Computed values

Na2LaLuS4 (sodium lanthanum lutetium sulfide) [C2/m] | HSE06@PBE | computed band gap 3.40 eV
Cd4Te3Se [P-43m] | HSE06+D3(BJ) | computed band gap 1.55 eV
Hf3S2Se3Te [P3m1], (0001)-plane biaxial strain: -1.2% | rev-vdW-DF2 | density of states within about 0.2 eV of the Fermi level 0.150 states/eV per atom | energy relative to the unstrained cell 2.803 meV/atom | mean in-plane stress, positive in tension -1.599 GPa
B2 NiGa [Pm-3m] | DFT (r2SCAN) | density of states within about 0.2 eV of the Fermi level 0.407 states/eV per atom | mean Fermi velocity 7.647 10⁵ m/s | shear modulus (Hill average) 50.06 GPa | Young's modulus (Hill average) 137.2 GPa | elastic constant C12 164.1 GPa | elastic constant C44 96.76 GPa